| crystal | case | method | remark | result |
|---|---|---|---|---|
| diffusion of the Al interstitial or interstitialcy along the Σ13 (510)[001] symmetric tilt grain boundary in diamond-cubic Si | charge +1 | DD-PBE0 | not checked against measurements; no finite-size charge correction; not relaxed in its magnetic state | lowest-direction migration energy relative to bulk 0.17 eV |
| (2×2)-O/Ru(0001) (0.25 ML, hcp hollow) | F atom (bonded to Ru of the surface) of reacted NF3 (split into FN (on Ru) and 2 × F (on Ru)), coverage 0.99 per nm² | r²SCAN+rVV10 | other products may be lower | F(adsorbate)-Ru(surface) bond distance 1.91 angstrom; vertical position with respect to the top non-H surface atom prior to adsorption 0.7 angstrom |
| tetragonal rutile O<sub>2</sub>Sn | Y substituting for Sn (Y<sub>Sn</sub>), in its lowest form at each charge | HSEsol | the supercell may bias an open shell's anisotropy; not checked against measurements | dE_f/dε_∥ ((001) biaxial strain, tension positive, charge state +1, E<sub>F</sub> = E<sub>VBM</sub>) -141 meV/%; ∂E<sub>form</sub>/∂ε for [100] uniaxial loading with free lateral relaxation, tensile strain positive, charge +1, Fermi energy at the VBM -28 meV/% |
| N substituting for S in an isolated 2H-WS<sub>2</sub> monolayer biaxially stretched by 2% | - | r²SCAN+rVV10 | such values missed their lab check | donor level (+1/0) above E<sub>v</sub> -0.15 eV; donor level (+1/0) below E<sub>c</sub> 1.62 eV; (+1/0) charge transition level relative to the vacuum level -5.97 eV; acceptor level (0/-1) above E<sub>v</sub> 0.78 eV; acceptor level (0/-1) below E<sub>c</sub> 0.69 eV; (0/-1) charge transition level relative to the vacuum level -5.04 eV |